First-principles data

With rev-vdW-DF2, we obtain for substitutional Rh at a lattice site 3.9 Å below the stepped Ru(10-15) surface a Δz of Rh from the topmost clean-surface atoms (positive outward) of -3.88 Å, a Δr(Rh) relative to the lattice site of 0.00 Å, a shortest Rh–Ru distance of 2.65 Å, a Bader charge on Rh of -0.20 e and a maximum host-atom displacement Δr<sub>max</sub> of 0.02 Å.